{"formula": "Zr₂TiPd₃GeSi₂", "sg": "Imm2", "xc": "WC", "remark": "doubtful: it includes the strain energy of another functional's geometry", "formation energy referenced to the Imm2 phases of Ti₃Pd₃GeSi₂ and Zr₃Pd₃GeSi₂ [meV/atom]": 8.628}